Calculations on barium calcium molybdenum nitride (BaCaMo$_{2}$N$_{2}$) [P$\bar{4}$m2] with MS-PBEl yield an energy of formation of -0.09 eV per atom.

With TM, we obtain for tungsten rhenium telluride (WReTe$_{4}$) [R3m] a density of states within about 0.2 eV of the Fermi level of 0.512 states/eV per atom.

With GAM, we obtain for cadmium carbodiimide [I$\bar{4}$2d] a mean electron mass of 0.79 electron masses.

Calculations on Be$_{3}$MgSeTe$_{3}$ [R3m] (-0.8% strain applied along the [0001] axis) with DFT-HSE06 yield a mean transverse strain of 0.176 %.

With DFT (LDA), we obtain for AlPS2Se2 [C2] a theoretical smallest direct gap of 1.664 eV.

Calculations on strontium silver lead chloride (SrAg$_{2}$PbCl$_{6}$) [R$\bar{3}$] (at a pressure of 3 GPa) with r2SCAN+rVV10 yield a volume of 25.4 Å³ per atom.

Calculations on TaVCu6Zn4 [I4/mmm] with DFT-HSE06 yield a volume of 13.3 Å³ per atom.

With DFT-HSE06, we obtain for caesium hexachloroniobate(V) [R$\bar{3}$] (at a pressure of 2 GPa) (remark: without LO-TO splitting) a top optical phonon of 379 cm⁻¹.

With DD-r2SCANH, we obtain for Cs$_{2}$SnCl$_{5}$I [I4mm] a theoretical smallest direct gap of 4.257 eV.

With DFT-PBEsol, we obtain for Lu4N3 [I4/mmm] an elastic constant C33 of 305.4 GPa, an elastic constant C44 of 108.3 GPa, a Poisson's ratio (Hill average) of 0.195, a longitudinal speed of sound in a polycrystal of 5.064 km/s, a transverse speed of sound in a polycrystal of 3.118 km/s and an elastic Debye temperature of 415.7 K.

With DFT-r2SCAN, we obtain for Cu$_{2}$CdSnSSe$_{3}$ [Cm] a lowest optical phonon at the zone centre (negative if imaginary) of 50.34 cm⁻¹.

Calculations on the Ti-Rh-Pt compound Ti$_{3}$RhPt$_{2}$ [P4/mmm] with PET-OMat-S (machine-learned potential) yield a volume of 15.4 Å³ per atom.

With vdW-DF-cx, we obtain for tin lead silicide (Sn$_{2}$Pb$_{3}$Si$_{3}$) [Cmm2] (-0.5% isotropic strain within the (001) plane) a density of states within about 0.2 eV of the Fermi level of 0.181 states/eV per atom, an energy relative to the unstrained cell of 0.291 meV/atom and a mean in-plane stress, positive in tension of -0.276 GPa.

With DFT-r2SCAN, we obtain for MgZnHgO3 [P2/m] (-2% uniaxial strain along [001]) an energy relative to the unstrained cell of 0.938 meV/atom and a uniaxial stress, positive in tension of -1.410 GPa.

Calculations on the Ti-Ir-Cd-Al compound TiIrCdAl [F$\bar{4}$3m] with r2SCAN+D3(BJ)-ATM yield an energy of formation of -0.52 eV per atom.

With PET-MAD-S 1.6 (machine-learned potential), we obtain for W3GeSi2 [P4/mmm] (remark: without LO-TO splitting) a top optical phonon of 299 cm⁻¹.

Calculations on the Hf-Ir-Ga compound HfIr$_{2}$Ga [I4/mmm] with DFT-PBEsol yield a resistivity times mean free path, ρλ (mean over directions) of 14.43 10⁻¹⁶ Ω m², a resistivity times mean free path, ρλ (in the basal plane) of 60.86 10⁻¹⁶ Ω m², a resistivity times mean free path, ρλ (along c) of 5.712 10⁻¹⁶ Ω m², a Poisson's ratio (Hill average) of 0.326, a longitudinal speed of sound in a polycrystal of 4.618 km/s and a transverse speed of sound in a polycrystal of 2.347 km/s.

With PET-OMAD-S (machine-learned potential), we obtain for tungsten vanadium carbide (WV$_{3}$C$_{4}$) [Amm2] a bulk modulus of 221 GPa.

Calculations on titanium tantalum niobium germanide (TiTaNb$_{2}$Ge$_{2}$) [P4mm] with SevenNet-0 (machine-learned potential) (remark: doubtful: the cell is unstable against strain in DFT) yield an elastic constant C44 of 57.14 GPa and a Poisson's ratio (Hill average) of 0.394.

Calculations on In$_{4}$As$_{2}$NP [Cm] with DFT-PBEsol (remark: without LO-TO splitting) yield a top optical phonon of 452 cm⁻¹.

Calculations on CsLiSnCl6 [P312] with DFT-PBEsol yield a bulk modulus of 14 GPa.

With DFT-HSE06, we obtain for titanium zirconium vanadium silicide (TiZrV$_{2}$Si$_{2}$) [I4mm] a lowest optical phonon at the zone centre (negative if imaginary) of 166.9 cm⁻¹.

Calculations on calcium disulphide [C2/c] with DFT-r2SCAN yield a static permittivity of 10.9.

Calculations on CaRu$_{2}$S$_{5}$O [Cm] with DFT-r2SCAN yield an energy of formation of -0.82 eV per atom.

With DFT-r2SCAN, we obtain for gallium aluminum arsenide (GaAl$_{2}$As$_{3}$) [I$\bar{4}$m2] (at a pressure of 3 GPa) a volume of 22.0 Å³ per atom.

With DFT-PBEsol, we obtain for GeSi$_{2}$ [P$\bar{3}$m1] (at a pressure of 1.5 GPa) a volume of 20.5 Å³ per atom.

With GLLB-SC, we obtain for orthorhombic indium orthovanadate ((100) in-plane biaxial strain of +1.5%, no out-of-plane cell relaxation) a theoretical band gap of 4.98 eV.

With DFT-r2SCAN, we obtain for Li2CdSiTe4 [I-42m] (remark: without LO-TO splitting) a top optical phonon of 376 cm⁻¹.

With MACE-MPA-0 (machine-learned potential), we obtain for barium copper nickel germanide (Ba$_{2}$CuNiGe$_{6}$) [Amm2] a bulk modulus of 59 GPa.

With rSCAN, we obtain for the Nb-Co-Pb compound NbCoPb [F$\bar{4}$3m] a mean electron mass of 1.33 electron masses.

Calculations on the Ba-Ag-Cu compound Ba$_{2}$AgCu [P4/mmm] with MS1 (remark: doubtful) yield a mean Fermi velocity of 4.013 10⁵ m/s.

Calculations on BeMg$_{3}$TeS$_{3}$ [Cm] with DFT-PBEsol yield a mean electron mass of 0.26 electron masses.